{"compound": "orthorhombic TaPt2", "space_group": "Cmcm, orthorhombic", "method": "DFT (r2SCAN)", "density of states within about 0.4 eV of the Fermi level [states/eV per atom]": 0.365}
{"compound": "hexagonal Ti2ON", "space_group": "P-62m, hexagonal", "system": "periodic 2/2 multilayer", "method": "vdW-DF3-opt2", "density of states within about 0.4 eV of the Fermi level [states/eV per atom]": 0.510}
{"compound": "V5Cu", "space_group": "P4/mmm", "method": "r2SCAN+SOC", "density of states within about 0.4 eV of the Fermi level [states/eV per atom]": 1.234}
{"compound": "orthorhombic Ti2Ni3", "space_group": "Cmcm, orthorhombic", "method": "r2SCAN-L", "density of states within about 0.4 eV of the Fermi level [states/eV per atom]": 0.780}
{"compound": "monoclinic La2Ni2SnSiN2", "space_group": "P2_1/m, monoclinic", "system": "periodic 2/2 multilayer", "method": "r2SCAN+rVV10", "density of states within about 0.4 eV of the Fermi level [states/eV per atom]": 0.404}
{"compound": "monoclinic Ta2SnMoS6Se2", "space_group": "Pm, monoclinic", "system": "periodic 2/2 multilayer", "method": "rev-vdW-DF2", "density of states within about 0.4 eV of the Fermi level [states/eV per atom]": 0.459}
{"compound": "hexagonal Au2InSn", "space_group": "P-6m2, hexagonal", "system": "periodic 1/1 multilayer", "method": "DFT (r2SCAN)", "density of states within about 0.4 eV of the Fermi level [states/eV per atom]": 0.312, "shear modulus (Hill average) [GPa]": 22.69, "Young's modulus (Hill average) [GPa]": 62.68, "Poisson's ratio (Hill average)": 0.381, "longitudinal speed of sound in a polycrystal [km/s]": 3.190, "transverse speed of sound in a polycrystal [km/s]": 1.399}
{"compound": "rhombohedral ordered Cd0.5Hg0.5Se", "space_group": "R-3m, rhombohedral", "method": "hybrid DFT (HSE06)", "density of states within about 0.4 eV of the Fermi level [states/eV per atom]": 0.318}
{"compound": "orthorhombic Mg2La3Ga", "space_group": "Cmmm, orthorhombic", "method": "DFT-PBEsol", "density of states within about 0.4 eV of the Fermi level [states/eV per atom]": 0.930}
{"compound": "Rh3Ir", "space_group": "P63/mmc", "method": "WC", "density of states within about 0.4 eV of the Fermi level [states/eV per atom]": 1.529}
{"compound": "rhombohedral Hg4SrBi2", "space_group": "R-3m, rhombohedral", "method": "LAK", "density of states within about 0.4 eV of the Fermi level [states/eV per atom]": 0.328}
{"compound": "C11b Cr2Al", "space_group": "I4/mmm", "method": "AM05", "density of states within about 0.4 eV of the Fermi level [states/eV per atom]": 0.776}
{"compound": "orthorhombic NbCoSi", "space_group": "Pnma, orthorhombic", "method": "optB86b-vdW", "density of states within about 0.4 eV of the Fermi level [states/eV per atom]": 0.543}
{"compound": "tetragonal PbSeS", "space_group": "P4/nbm, tetragonal", "system": "periodic 2/2 multilayer", "method": "DFT-PBEsol", "density of states within about 0.4 eV of the Fermi level [states/eV per atom]": 0.083}
{"compound": "orthorhombic LaPdGa2Ge", "space_group": "Imm2, orthorhombic", "method": "v2-sregTM", "density of states within about 0.4 eV of the Fermi level [states/eV per atom]": 0.271}
{"compound": "orthorhombic SrIrO3", "space_group": "Cmcm, orthorhombic", "method": "DFT (r2SCAN)", "density of states within about 0.4 eV of the Fermi level [states/eV per atom]": 0.325, "spin polarisation near the Fermi level [%]": -31.82, "largest spin moment on one atom [μB]": 0.490}
{"compound": "orthorhombic HfNbPt2Ge2", "space_group": "Pmn2_1, orthorhombic", "method": "LDA (VWN)", "density of states within about 0.4 eV of the Fermi level [states/eV per atom]": 0.489}
{"compound": "orthorhombic InGaAl2Sb2As2", "space_group": "P222, orthorhombic", "system": "periodic 2/2 multilayer", "method": "hybrid DFT (HSE06)", "density of states within about 0.4 eV of the Fermi level [states/eV per atom]": 0.294}
{"compound": "tetragonal Fe2KSe2", "space_group": "I4/mmm, tetragonal", "method": "DFT (r2SCAN)", "density of states within about 0.4 eV of the Fermi level [states/eV per atom]": 0.592, "spin polarisation near the Fermi level [%]": -40.58, "largest spin moment on one atom [μB]": 3.068}
{"compound": "orthorhombic BaSrAu3Al4As", "space_group": "Pmm2, orthorhombic", "system": "periodic 1/1 multilayer", "method": "DFT (LDA)", "density of states within about 0.4 eV of the Fermi level [states/eV per atom]": 0.477}
{"compound": "A15 Ta3Au", "method": "LDA+SOC", "density of states within about 0.4 eV of the Fermi level [states/eV per atom]": 1.073}
{"compound": "orthorhombic Ti4InPb", "space_group": "Amm2, orthorhombic", "system": "periodic 1/1 multilayer", "method": "rev-vdW-DF2", "density of states within about 0.4 eV of the Fermi level [states/eV per atom]": 1.138}
{"compound": "tetragonal BaSrHgSn", "space_group": "P4/mmm, tetragonal", "system": "periodic 1/1 multilayer", "method": "WC", "density of states within about 0.4 eV of the Fermi level [states/eV per atom]": 0.526}
{"compound": "tetragonal YCoFeSiGe", "space_group": "P-4m2, tetragonal", "system": "periodic 1/1 multilayer", "method": "r2SCAN-L", "density of states within about 0.4 eV of the Fermi level [states/eV per atom]": 0.583}